{"formula": "*IrF6 → *IrF5 + *F on Ir(111) predosed with boron to 21.3 atoms nm⁻²", "case": "slab area 1.03 × 10⁻¹⁴ cm² per cell", "xc": "rev-vdW-DF2", "remark": "the surface itself rearranges; the search may have missed a lower arrangement of the layer", "breaking Ir-F bond distance at the TS [angstrom]": 2.57, "magnitude of the imaginary vibrational wavenumber at the saddle point, slab kept rigid [1/cm]": 50, "net adsorbate charge at the transition state from Bader analysis [e]": -2.16, "zero-point energy contribution to the forward activation barrier [eV]": -0.01}